Simulation summary

Hf2VRe3 [P6_3/mmc] / GGA-PBE / density of states within about 0.4 eV of the Fermi level: 0.746 states/eV per atom